Simulation summary

Task: estimate the r²SCAN result for 2H-ScCuO2 [P63/mmc] (-1% uniaxial strain along [0001]).
Answer: energy relative to the unstrained structure 1.273 meV per atom and axial stress under uniaxial loading (tensile positive) -3.189 GPa